{"compound": "chalcopyrite BeGeP2", "method": "r2SCAN", "E_f [eV atom⁻¹]": -0.34}
{"compound": "AgNbZr", "space_group": "P4/nmm, tetragonal", "method": "r2SCAN", "E_f [eV atom⁻¹]": -0.07}
{"compound": "BaCu2GeS4", "space_group": "P3121", "method": "r2SCAN+rVV10", "E_f [eV atom⁻¹]": -0.98}
{"compound": "Cd2PSb3Sn2", "space_group": "C2, monoclinic", "method": "HSEsol", "E_f [eV atom⁻¹]": -0.07}
{"compound": "ordered GaAs0.75P0.25", "space_group": "P-43m, cubic", "method": "r2SCAN+rVV10", "E_f [eV atom⁻¹]": -0.45}
{"compound": "CaO6Sr2Te", "space_group": "P2_1/c, monoclinic", "method": "PBEsol", "E_f [eV atom⁻¹]": -2.47}
{"compound": "Ge5La5Si2", "space_group": "C2/m, monoclinic", "method": "r2SCAN", "E_f [eV atom⁻¹]": -0.83}
{"compound": "Sm5Ir2Bi", "space_group": "I4/mcm", "method": "r2SCAN", "E_f [eV atom⁻¹]": -0.82}
{"compound": "CuGaMnS3", "space_group": "Cm, monoclinic", "method": "r2SCAN", "E_f [eV atom⁻¹]": -0.83}
{"compound": "NRe2", "space_group": "P6_3/mmc, hexagonal", "method": "r2SCAN", "E_f [eV atom⁻¹]": -0.05, "lab value": "NRe2 (phase not stated): formation enthalpy 4.1 kJ/mol (298 K)"}
{"compound": "Al4C5Hf2", "space_group": "R-3m, rhombohedral", "method": "r2SCAN", "E_f [eV atom⁻¹]": -0.53}
{"compound": "Lu(SeO3)Cl", "space_group": "Pnma", "method": "r2SCAN", "E_f [eV atom⁻¹]": -2.19}
{"compound": "Cr3Si-type Mo3Os", "method": "r2SCAN", "E_f [eV atom⁻¹]": 0.01}
{"compound": "GaGe3Rh4", "space_group": "R3, rhombohedral", "method": "r2SCAN", "E_f [eV atom⁻¹]": -0.54}
{"compound": "spinel AgIn5S8", "method": "r2SCAN+rVV10", "E_f [eV atom⁻¹]": -0.73}
{"compound": "Ag4CdGe2S7", "space_group": "Cc, monoclinic", "method": "r2SCAN+rVV10", "E_f [eV atom⁻¹]": -0.37}
{"compound": "fcc Y", "space_group": "Fm-3m, cubic", "method": "r2SCAN", "E_f [eV atom⁻¹]": 0.09}
{"compound": "BaLaGaO4", "space_group": "Cmc21", "method": "HSE06", "E_f [eV atom⁻¹]": -2.73}
{"compound": "spinel MgIn2O4", "space_group": "Fd-3m", "method": "r2SCAN", "E_f [eV atom⁻¹]": -2.14}
{"compound": "Sr2Au6Ge3", "space_group": "P-62m", "method": "r2SCAN", "E_f [eV atom⁻¹]": -0.48}
{"compound": "GaO3Si", "space_group": "I4_1/a, tetragonal", "method": "r2SCAN", "E_f [eV atom⁻¹]": -2.39}
{"compound": "HgPdSr2", "space_group": "Fm-3m, cubic", "method": "r2SCAN+rVV10", "E_f [eV atom⁻¹]": -0.51}
{"compound": "TiCuIn", "space_group": "P63/mmc", "method": "r2SCAN", "E_f [eV atom⁻¹]": -0.16}
{"compound": "Sr2Au15Sn2", "space_group": "R-3m", "method": "r2SCAN", "E_f [eV atom⁻¹]": -0.31}
{"compound": "CdMgO4Zn2", "space_group": "I-42m, tetragonal", "method": "r2SCAN", "E_f [eV atom⁻¹]": -1.80}
{"compound": "BeMnTi2", "space_group": "Fm-3m, cubic", "method": "r2SCAN", "E_f [eV atom⁻¹]": -0.14}
{"compound": "La6OsO12", "space_group": "R-3", "method": "r2SCAN", "E_f [eV atom⁻¹]": -3.21}
{"compound": "CsPrCdTe3", "space_group": "Cmcm", "method": "r2SCAN+rVV10", "E_f [eV atom⁻¹]": -1.32}
{"compound": "Fe4Si", "space_group": "I4/m, tetragonal", "method": "r2SCAN", "E_f [eV atom⁻¹]": -0.12}
{"compound": "HfN4Ti4", "space_group": "C2/m, monoclinic", "method": "r2SCAN", "E_f [eV atom⁻¹]": -1.76}
{"compound": "LaNi2Si", "space_group": "Cmcm, orthorhombic", "method": "r2SCAN", "E_f [eV atom⁻¹]": -0.62}
{"compound": "ZnScGaO4", "space_group": "P4122", "method": "r2SCAN+rVV10", "E_f [eV atom⁻¹]": -2.63}